When the gas-phase reaction Mo(MeCp)(CO)(NO) + Si(OH)(NH2)3 → MoH(OSi(NH2)3)(MeCp)(CO)(NO) (second reactant: a molecular model of a silanol on nitride; surface modeled: silicon nitride) is calculated with transition-state theory with Eckart tunneling on PW6B95-D3(BJ)//ωB97X-D3(BJ) (remark: not checked against measurements; overstated, as the saddle lies below the reactants), the log10 of the rate constant in cm³ molecule⁻¹ s⁻¹ (100 °C, high-pressure limit) is -13.8, the log10 of the rate constant in cm³ molecule⁻¹ s⁻¹ (200 °C, high-pressure limit) is -14.4, the log10 of the rate constant in cm³ molecule⁻¹ s⁻¹ (300 °C, high-pressure limit) is -14.7 and the log10 of the rate constant in cm³ molecule⁻¹ s⁻¹ (400 °C, high-pressure limit) is -15.0.